DFT results

compound, case, functional, remark, "relaxation energy in charge state -1, from the equilibrium geometry of charge state -2 [eV]", Huang–Rhys S of the final charge state -1 after a vertical transition at the geometry of charge state -2, effective vibrational energy ħΩ of the charge -1 state along the -1/-2 configuration coordinate [meV], "relaxation energy in charge state -2, from the equilibrium geometry of charge state -1 [eV]", Huang–Rhys S of the final charge state -2 after a vertical transition at the geometry of charge state -1, effective vibrational energy ħΩ of the charge -2 state along the -1/-2 configuration coordinate [meV]
alpha-germanium, "substitutional N impurity paired with a substitutional C impurity, M_tot = 0 μ_B at q = -1, M_tot = 1 μ_B at q = -2, metastable state at q = -1", DD-r2SCAN, it has rearranged away from the named sites; one charge is never the lowest (negative U); depends on the cell's size; such values missed their lab check, 0.04, 4.8, 9, 0.07, 6.2, 11